WC run on PdNi2Al (P4/mmm) (remark: doubtful: it includes the strain energy of another functional's geometry) finished: E_form = -0.47 eV/atom
SevenNet-l3i5+D3(BJ) (machine-learned potential) run on Nb2Ba4O9 (P6_3/m) finished: E_form = -2.87 eV/atom